r²SCAN+rVV10 predicts that O3 adsorbed on bare α-MoO3(010) (coverage 0.77 per nm², intact) has a min. nonbonded d(O···Mo), O in adsorbate, Mo in surface of 3.60 Å and a largest Δd(O-O) on adsorption of 0.006 Å.